Computed values

- MnV2SnO6 (P21/m, No. 11): PBE+U energy of formation -2.24 eV per atom
- ordered Zr0.25Ti0.75Si2 (Pmm2, No. 25): PBE+SOC density of states within about 0.4 eV of the Fermi level 0.271 states/eV per atom
- SnPtS4 (P2/m, No. 10): PBE+D3(BJ) mean electron mass 0.48 electron masses
- Sb2STe2 (R3m), at 3 GPa: PBE+D3(BJ) change in volume -5.621 %
- BN (P-6m2, No. 187): PBE (remark: doubtful: it includes the strain energy of another functional's geometry) energy relative to the R3m structure 0.01 meV/atom
- NbBiCl (P3m1, No. 156): optB88-vdW density of states within about 0.2 eV of the Fermi level 0.600 states/eV per atom, mean Fermi velocity 4.102 10⁵ m/s
- ZrSnSSe3 (P3m1, No. 156), -1% equibiaxial strain in (0001): LDA volume 23.5 Å³ per atom
- ordered AlP0.75As0.25 (Cm, No. 8): GFN1-xTB (tight binding) bulk modulus 70 GPa
- K2SeBr6 (Fm-3m, No. 225), [110] axis strained uniaxially by +0.5%: PBE0 calculated smallest direct gap 3.433 eV
- ZrHf3O8 (P2/m): PBE (remark: doubtful) mean electron mass 0.97 electron masses
- SnPbSeTe (P4/mmm): PBEsol volume 29.9 Å³ per atom
- TaMoS4 (Cm, No. 8), -0.75% equibiaxial strain in (100): PBE+D3(BJ) lattice constant a 11.93 Å, lattice constant b 3.210 Å, lattice constant c 5.569 Å, density 6.387 g/cm³, mean distance to the nearest neighbour 2.416 Å, shortest distance from Mo to its first shell of neighbours 2.410 Å